Simulation summary

compound  system  functional  remark  result
isolated slab with 5 metal-atom layers built from bulk ferroelectric Pca21 HfO2 in the (111) orientation  polar c axis, 1 × (3 O → 2 N) per 45 Å² cell on each surface  r²SCAN+rVV10  not checked against measurements  average M–O_4c bond length on the negative polar face 2.16 angstrom; average Bader charge of O bonded to 4 cations at the negative polar face -1.35 e
a free-standing (111) film of 5 cation layers cut from polar orthorhombic (Pca21) Hf0.5Zr0.5O2  polar axis c, Hf and Zr in alternate planes, with 1 × (O²⁻ added on the positive face and O²⁻ taken off on the negative face) per 45 Å² cell  r²SCAN+rVV10  not checked against measurements  avg. O bond length (O CN = 4, positive polar face) 2.17 angstrom; average q_Bader of O bound to 4 cations (P+ face) -1.34 e